First-principles data

Compound	Symmetry	Functional	Atomic volume [Å³/atom]
Rb2TlCaBr5	P4/mmm	r²SCAN+rVV10	39.5
Mg7CaSi8O24	P1, no. 1	r²SCAN	10.7
C16H12Br2N4Zn	P-1, no. 2	r²SCAN+rVV10	11.3
AlCuIrNb	F-43m, no. 216	r²SCAN	14.6
CuRh5Sc2Si2	P4/mbm, no. 127	r²SCAN	14.7
Mn2Sr2O4Te	Pnma, no. 62	r²SCAN	17.7
RhPd2Ge	Fmmm, no. 69	r²SCAN	14.6
LaCu2ZnAl	I-4m2	r²SCAN	18.4
ZrLaSb	I4/mmm, no. 139	r²SCAN+rVV10	27.9
Ba2Ag3AuBi4	P-4m2	r²SCAN+rVV10	28.7
K2NaUBr8	P2/m	r²SCAN+U	39.6
Ir2Si	Fm-3m, no. 225	r²SCAN	14.7
K5C3N6	Im-3m, no. 229	r²SCAN	18.0
Ho5Tc2O12	C2/m	r²SCAN	12.8
Co3O2F4	P-1, no. 2	r²SCAN+U	10.8
Ti3NiO	Cmcm	r²SCAN	12.6
Pd5ScTe	P4/mmm, no. 123	r²SCAN	17.4
La2IrPt	Amm2	r²SCAN	24.6
Pd3Mg2Sc	P4/mmm, no. 123	r²SCAN	16.5
GaIrMg3	Pmmn, no. 59	r²SCAN	18.5
Ir3PdAl4	P4/mmm	r²SCAN	13.6
C15H19IN2O2S	P-1	r²SCAN+rVV10	10.1
BiPtTe	Pmn21	r²SCAN+rVV10	26.1
Fe2GaO5B	Pbam, no. 55	r²SCAN+U	9.9